Simulation summary

At the HSE06 level, the complex formed by a substitutional beryllium atom and a substitutional beryllium atom in C (carbon) (space group Fd-3m, #227) (lowest-energy configuration for each charge state) shows a transition level ε(-/2-) measured from the VBM of 1.79 eV, a dε(-1/-2)/dP, referenced to the VBM of 5 meV/GPa and a shift per unit pressure of the (-1/-2) trap depth measured from the conduction band edge, EC − ET of 1 meV/GPa.